With r2SCAN+U, we obtain for Li5Mn3O8 (P1) an atomic volume of 8.4 Å³/atom. Calculations on YAlB4 (Pbam) with r²SCAN yield an E_f of -0.54 eV atom⁻¹. Calculations on WOCl3 (P-1) with r2SCAN+rVV10 yield a calculated smallest direct band-gap energy Eg,dir of 0.74 eV. With r2SCAN+U, we obtain for Ni3O4 (C2/m) a density of 5.83 g/cm^3, an energy relative to competing phases of 56 meV atom⁻¹ and a total density of states (TDOS) at EF of 0.12 per eV per atom. Calculations on Li2GeTeO6 (R3) with r2SCANh yield an E_f of -1.74 eV atom⁻¹. Calculations on Na6CdSe4 (P63mc) with HSEsol yield a calculated band-gap energy of 2.40 eV. With r²SCAN, we obtain for CaCo5 (P6/mmm) a density of 6.60 g/cm^3, an energy relative to competing phases of 81 meV atom⁻¹, a cohesive energy of the solid of 4.21 eV atom⁻¹ and a total density of states (TDOS) at EF of 0.90 per eV per atom. In the lab, Li2MnO3 (monoclinic, C2/m) shows a density of 3.9 g/cm³. Calculations on Li2MnO3 (Cmc21) with r2SCAN+U yield a density of 3.91 g/cm^3 and an energy relative to competing phases of 31 meV atom⁻¹.